Simulation summary

Crystal & Symmetry & Case & Theory & Remark & Result \\
\hline
low-cristobalite SiO2 (101) facet terminated by single silanols at 4.9/nm² & - & F atom (in FXe; bonded to Xe) of reacted XeF2 (split into FHOXe (with OH from the slab, with no bond to the surface) and F (on Si)), coverage 0.61 per nm² & r²SCAN ΔSCF on r²SCAN+rVV10 geometries & not checked against measurements; other products may be lower & F 1s BE shift (reference: F attached to Xe in XeF2 vapor) -1.72 eV; initial-state component of the F 1s binding energy shift with respect to F bound to Xe in gaseous XeF2 -0.88 eV; F 1s final-state shift (screening part only) vs. Xe-bonded F in XeF2(g) -0.84 eV \\
Ir & #225 & freestanding 1.16-nm-thick (100)-oriented thin film, 6 atomic layers, with 6.7 Cl atoms/nm² adsorbed in an ordered layer on the top face, 300 K, current along [001] & PBEsol + non-self-consistent spin-orbit coupling on rescaled r²SCAN geometries & not checked against measurements & width-normalized ballistic conductance at ΔEF = -0.2 eV 18.7 G₀/nm; width-normalized ballistic conductance at ΔEF = -0.1 eV 18.2 G₀/nm; width-normalized ballistic conductance at ΔEF = +0.1 eV 17.6 G₀/nm; width-normalized ballistic conductance at ΔEF = +0.2 eV 17.5 G₀/nm \\